DFT results

crystal	symmetry	theory	result
ordered Ba$_{0.5}$Sr$_{0.5}$F$_2$	Pmn2$_1$	DFT-r2SCAN	crystal density 5.10 g/cm3; atomisation energy per atom 5.40 eV/atom
BaBr$_6$ (barium bromide)	I4/mcm	DFT-r2SCAN	crystal density 3.86 g/cm3; atomisation energy per atom 2.48 eV/atom
LiWOs2	Fm-3m	DFT-r2SCAN	crystal density 17.19 g/cm3; energy above the lowest-energy combination of other phases 61 meV/atom; atomisation energy per atom 6.42 eV/atom; total density of states (TDOS) at E$_F$ 0.71 per eV per atom
Ni$_2$MnO$_4$ (nickel manganese oxide)	Imma	DFT-r2SCAN	crystal density 5.71 g/cm3; energy above the lowest-energy combination of other phases 154 meV/atom; atomisation energy per atom 4.84 eV/atom; total density of states (TDOS) at E$_F$ 0.25 per eV per atom